SrCa3Te4 (space group Cmmm, orthorhombic), lanthanum atom occupying a strontium lattice site (La(Sr)), in the growth environment that most promotes this defect; r²SCAN+rVV10 with HSE06 band edges; formation energy with Fermi level in mid gap: -0.59 eV
Rb2ZnH4 (space group Pnma, orthorhombic), lithium at an interstitial site (Li(i)), host decomposition products as atomic reservoirs; r²SCAN with HSE06 band edges; formation energy with Fermi level in mid gap: 0.47 eV
InSb2S4Cl (space group C2/m, monoclinic), antisite antimony on the indium sublattice (Sb(In)), in the growth environment that most promotes this defect; r²SCAN+rVV10 with HSE06 band edges (remark: further charges may be stable); formation energy with Fermi level in mid gap: 0.03 eV
6H-SiC, arsenic atom occupying a silicon lattice site (As(Si)), Wyckoff position 2b at (1/3, 2/3, 0.83), growth conditions that minimize the defect formation energy; r²SCAN with HSE06 band edges (remark: further charges may be stable); formation energy with Fermi level in mid gap: 1.56 eV
CaAu2O4 (space group I41/a, tetragonal), nitrogen atom occupying an oxygen lattice site (N(O)), host decomposition products as atomic reservoirs; r²SCAN with HSE06 band edges; formation energy with Fermi level in mid gap: 3.71 eV
ZnIn2TeSe3 (space group P1), interstitial H, in the growth that favours it most; r²SCAN+rVV10 with HSE06 band edges; formation energy with Fermi level in mid gap: 1.40 eV
Y4Ga2O9 (space group P21/c, monoclinic), yttrium self-interstitial (Y(i)), in the growth environment that most promotes this defect; r²SCAN with HSE06 band edges (remark: further charges may be stable); formation energy with Fermi level in mid gap: 1.44 eV
Al4CO4 (space group Cmc21, orthorhombic), antisite aluminum on the carbon sublattice (Al(C)), in the growth environment that most promotes this defect; r²SCAN with HSE06 band edges (remark: further charges may be stable); formation energy with Fermi level in mid gap: 5.97 eV
CdZn3Se4 (space group P-43m, cubic), lithium atom occupying a cadmium lattice site (Li(Cd)), in the growth environment that most promotes this defect; r²SCAN with HSE06 band edges (remark: further charges may be stable); formation energy with Fermi level in mid gap: 0.05 eV
Ag2CdSiTe2Se2 (space group C2, monoclinic), fluorine atom occupying a tellurium lattice site (F(Te)), in the growth environment that most promotes this defect; r²SCAN+rVV10 with HSE06 band edges; formation energy with Fermi level in mid gap: 1.36 eV
K4Er3ScO8 (space group R-3m, rhombohedral), zirconium atom occupying an erbium lattice site (Zr(Er)), in the growth environment that most promotes this defect; r²SCAN with HSE06 band edges (remark: further charges may be stable); formation energy with Fermi level in mid gap: -1.20 eV
orthorhombic Sb2Se3 (space group Pnma, orthorhombic), zinc atom occupying an antimony lattice site (Zn(Sb)), Wyckoff position 4c at (0.03, 0.25, 0.17), growth conditions giving the defect its lowest formation energy; r²SCAN+rVV10 with HSE06 band edges; formation energy with Fermi level in mid gap: 0.63 eV
Mg2CdO3 (space group P-3m1), F on O's site, site 1b at 0 0 0.5, in the growth that favours it most; r²SCAN with HSE06 band edges (remark: further charges may be stable); formation energy with Fermi level in mid gap: -0.28 eV
delta′-SrSiO3 (space group P21/c, monoclinic), oxygen self-interstitial (O(i)), in the growth environment that most promotes this defect; r²SCAN with HSE06 band edges (remark: further charges may be stable); formation energy with Fermi level in mid gap: 1.94 eV
YZnAsO (space group P4/nmm, tetragonal), vacancy on the zinc sublattice (V(Zn)), in the growth environment that most promotes this defect; r²SCAN with HSE06 band edges (remark: further charges may be stable); formation energy with Fermi level in mid gap: -0.32 eV
Ga7BN8 (space group Cm, monoclinic), vacancy on the nitrogen sublattice (V(N)), 4b position, fractional coordinates 0.08, 0.28, 0.53, optimal growth conditions for forming the defect; r²SCAN with HSE06 band edges (remark: further charges may be stable); formation energy with Fermi level in mid gap: 0.49 eV